{"formula": "zinc-blende gallium monoarsenide", "lab value": "band gap 1.42 eV (cubic, direct)", "xc": "PBE", "theoretical direct band gap [eV]": 0.488}
{"formula": "ordered Cd0.5Zn0.5Se0.5Te0.5", "sg": "R3m", "xc": "LDA", "remark": "doubtful: it includes the strain energy of another functional's geometry", "formation energy [eV per atom]": -0.4}